Simulation summary

According to SevenNet-0 (machine-learned potential), antifluorite dipotassium oxide has a shear modulus (Hill average) of 14.56 GPa, a Young's modulus (Hill average) of 36.96 GPa, an elastic constant C11 of 72.41 GPa, an elastic constant C12 of 3.81 GPa, an elastic constant C44 of 7.50 GPa and a Poisson's ratio (Hill average) of 0.269.

According to SevenNet-0 (machine-learned potential), the Cr-Co compound CrCo3 (space group No. 139) has a shear modulus (Hill average) of 53.42 GPa, a Young's modulus (Hill average) of 145.5 GPa, an elastic constant C11 of 198.1 GPa, an elastic constant C12 of 153.9 GPa, an elastic constant C13 of 166.6 GPa and an elastic constant C33 of 224.8 GPa.

At the DFT (LDA) level, cubic sodium tantalate shows a shear modulus (Hill average) of 119.1 GPa, a Young's modulus (Hill average) of 302.5 GPa, an elastic constant C11 of 506.0 GPa, an elastic constant C12 of 76.41 GPa and an elastic constant C44 of 78.43 GPa.

According to PET-MAD-S 1.6 (machine-learned potential), the barium tin hydride Ba4SnH10 (space group No. 87) has a shear modulus (Hill average) of 20.56 GPa, a Young's modulus (Hill average) of 49.54 GPa, an elastic constant C11 of 52.53 GPa, an elastic constant C12 of 14.44 GPa, an elastic constant C13 of 16.42 GPa and an elastic constant C33 of 52.14 GPa.

According to PET-OMAD-S (machine-learned potential), Cd3SeTe2 (space group No. 5) (on the lattice of Hg3SeTe2) has a shear modulus (Hill average) of 17.85 GPa, a Young's modulus (Hill average) of 47.74 GPa, a Poisson's ratio (Hill average) of 0.338, a longitudinal speed of sound in a polycrystal of 3.338 km/s, a transverse speed of sound in a polycrystal of 1.653 km/s and an elastic Debye temperature of 180.9 K.

At the PET-OMat-S (machine-learned potential) level, the zirconium platinum nickel silicide Zr2PtNiSi2 (space group No. 160) shows a shear modulus (Hill average) of 76.34 GPa, a Young's modulus (Hill average) of 192.8 GPa, an elastic constant C11 of 233.0 GPa, an elastic constant C12 of 90.96 GPa, an elastic constant C13 of 81.22 GPa and an elastic constant C33 of 245.3 GPa.

At the MACE-MPA-0 (machine-learned potential) level, MnPd3Ni4 (space group Immm) shows a shear modulus (Hill average) of 71.15 GPa, a Young's modulus (Hill average) of 186.8 GPa, a Poisson's ratio (Hill average) of 0.312, a longitudinal speed of sound in a polycrystal of 5.197 km/s, a transverse speed of sound in a polycrystal of 2.714 km/s and an elastic Debye temperature of 383.6 K.

At the MACE-MPA-0 (machine-learned potential) level, the molybdenum ruthenium iridium oxide MoRuIrO6 (space group No. 164) (P-3m1 order with 33% unlike pairs) (remark: not the ground state) shows a shear modulus (Hill average) of 113.9 GPa, a Young's modulus (Hill average) of 304.1 GPa, a highest zone-centre vibration of the computed cell of 540.3 cm⁻¹, an energy relative to the P3m1 order of -8.294 meV/atom, a Poisson's ratio (Hill average) of 0.335 and a longitudinal speed of sound in a polycrystal of 7.217 km/s.

At the PET-OMat-S (machine-learned potential) level, the scandium zirconium cobalt silicide ScZrCoSi2 (space group No. 12) shows a shear modulus (Hill average) of 87.12 GPa, a Young's modulus (Hill average) of 215.9 GPa, a Poisson's ratio (Hill average) of 0.239, a longitudinal speed of sound in a polycrystal of 6.985 km/s, a transverse speed of sound in a polycrystal of 4.089 km/s and an elastic Debye temperature of 535.5 K.

At the CHGNet 0.3.0+D3(BJ) (machine-learned potential) level, CaBr2 (calcium bromide) (space group No. 62) (remark: doubtful: it relaxed to a cell whose proportions differ from the given one's by over 8%) shows a shear modulus (Hill average) of 3.96 GPa, a Young's modulus (Hill average) of 10.96 GPa, a Poisson's ratio (Hill average) of 0.385, a longitudinal speed of sound in a polycrystal of 2.503 km/s, a transverse speed of sound in a polycrystal of 1.081 km/s and an elastic Debye temperature of 113.7 K.

At the PET-MAD-S 1.6 (machine-learned potential) level, CsTlIn2ICl3 (space group P1) (P1 order with 45% unlike pairs) shows a shear modulus (Hill average) of 4.54 GPa, a Young's modulus (Hill average) of 11.80 GPa, a highest zone-centre vibration of the computed cell of 180.4 cm⁻¹, an energy relative to the Pm order of -25.77 meV/atom, a Poisson's ratio (Hill average) of 0.301 and a longitudinal speed of sound in a polycrystal of 1.873 km/s.

At the PET-OMat-S (machine-learned potential) level, IrAgNi2Al4 (space group I4mm) shows a shear modulus (Hill average) of 45.64 GPa, a Young's modulus (Hill average) of 124.3 GPa, an elastic constant C11 of 243.0 GPa, an elastic constant C12 of 71.10 GPa, an elastic constant C13 of 137.9 GPa and an elastic constant C33 of 167.8 GPa.

At the PET-MAD-S 1.6 (machine-learned potential) level, the Pt-Ag-Au compound Pt3AgAu (space group No. 1) shows a shear modulus (Hill average) of 46.47 GPa, a Young's modulus (Hill average) of 128.4 GPa, a highest zone-centre vibration of the computed cell of 181.6 cm⁻¹, an energy relative to the Cm order of -0.181 meV/atom, a Poisson's ratio (Hill average) of 0.382 and a longitudinal speed of sound in a polycrystal of 3.635 km/s.

According to MACE-MPA-0 (machine-learned potential), Al3AsS3 (space group No. 8) has a shear modulus (Hill average) of 21.76 GPa, a Young's modulus (Hill average) of 56.04 GPa, a Poisson's ratio (Hill average) of 0.288, a longitudinal speed of sound in a polycrystal of 5.265 km/s, a transverse speed of sound in a polycrystal of 2.874 km/s and an elastic Debye temperature of 337.1 K.

According to SevenNet-0 (machine-learned potential), the Ti-Mo-Pt-Ag compound TiMoPt4Ag2 (space group No. 115) has a shear modulus (Hill average) of 58.35 GPa, a Young's modulus (Hill average) of 160.5 GPa, an elastic constant C11 of 283.0 GPa, an elastic constant C12 of 207.8 GPa, an elastic constant C13 of 180.2 GPa and an elastic constant C33 of 245.5 GPa.

At the EAM (force field) level, the Ti-Mo compound Ti3Mo5 (space group No. 44) shows a shear modulus (Hill average) of 89.42 GPa, a Young's modulus (Hill average) of 231.3 GPa, a Poisson's ratio (Hill average) of 0.294, a longitudinal speed of sound in a polycrystal of 6.196 km/s, a transverse speed of sound in a polycrystal of 3.349 km/s and an elastic Debye temperature of 439.5 K.

According to PET-OMat-S (machine-learned potential), the Pt-Cu-Al compound PtCuAl6 (space group No. 123) has a shear modulus (Hill average) of 18.27 GPa, a Young's modulus (Hill average) of 51.63 GPa, an elastic constant C11 of 141.6 GPa, an elastic constant C12 of 85.49 GPa, an elastic constant C13 of 64.02 GPa and an elastic constant C33 of 178.3 GPa.

According to AM05, Rb2SI4 (space group No. 139) has a shear modulus (Hill average) of 3.72 GPa, a Young's modulus (Hill average) of 9.33 GPa, an elastic constant C11 of 12.08 GPa, an elastic constant C12 of 2.92 GPa and an elastic constant C13 of 3.77 GPa.

According to DFT (r2SCAN), Sc2Ag2Cu2InGa (space group No. 115) (remark: doubtful) has a shear modulus (Hill average) of 33.55 GPa, a Young's modulus (Hill average) of 90.92 GPa, a Poisson's ratio (Hill average) of 0.355, a longitudinal speed of sound in a polycrystal of 4.436 km/s, a transverse speed of sound in a polycrystal of 2.102 km/s and an elastic Debye temperature of 274.5 K.

At the DFT (r2SCAN) level, Mg4SeSTe2 (space group No. 39) shows a shear modulus (Hill average) of 16.51 GPa, a Young's modulus (Hill average) of 44.21 GPa, a Poisson's ratio (Hill average) of 0.339, a longitudinal speed of sound in a polycrystal of 4.487 km/s and a transverse speed of sound in a polycrystal of 2.217 km/s.

At the PET-MAD-S 1.6 (machine-learned potential) level, ZrAl6 (space group Fm-3m) shows a shear modulus (Hill average) of 51.70 GPa, a Young's modulus (Hill average) of 127.6 GPa, an elastic constant C11 of 134.7 GPa, an elastic constant C12 of 52.72 GPa, an elastic constant C44 of 60.40 GPa and a Poisson's ratio (Hill average) of 0.234.

At the PET-OMat-S (machine-learned potential) level, Co2BiSbO6 (space group No. 148) shows a shear modulus (Hill average) of 56.99 GPa, a Young's modulus (Hill average) of 148.3 GPa, an elastic constant C11 of 230.5 GPa, an elastic constant C12 of 99.69 GPa, an elastic constant C13 of 75.37 GPa and an elastic constant C33 of 172.4 GPa.

At the SevenNet-0 (machine-learned potential) level, Ag2ZnSiO4 (space group I-4) shows a shear modulus (Hill average) of 14.70 GPa, a Young's modulus (Hill average) of 42.04 GPa, an elastic constant C11 of 127.5 GPa, an elastic constant C12 of 101.4 GPa, an elastic constant C13 of 87.20 GPa and an elastic constant C33 of 105.5 GPa.

At the PET-MAD-S 1.6 (machine-learned potential) level, Cd3NbAu4 (space group P4/mmm) shows a shear modulus (Hill average) of 21.26 GPa, a Young's modulus (Hill average) of 59.94 GPa, an elastic constant C11 of 136.4 GPa, an elastic constant C12 of 94.80 GPa, an elastic constant C13 of 103.7 GPa and an elastic constant C33 of 117.8 GPa.